DFT results

rVV10 gives ordered InAs0.5P0.5 (space group P4/mmm) ([001], [110] shear strain component = +1.5%) a theoretical VBM–CBM gap of 0.00 eV.

DFT (PBEsol) gives Y3FeMg5 (space group P-62m) (remark: not the ground state) a theoretical VBM–CBM gap of 0.00 eV.

HSE06 hybrid DFT predicts that Mg2Ge5ZnO8 (space group P4mm) (with the lattice vectors of Mg2Sn5ZnO8) has a theoretical VBM–CBM gap of 1.14 eV.

DFT (PBEsol) predicts that LaGa2 (space group P6/mmm) (-1% uniaxial deformation along [1-100]) has a theoretical VBM–CBM gap of 0.00 eV. Experimentally, unstrained LaGa2 (P6/mmm) has a band gap of 0 eV (a metal, no gap).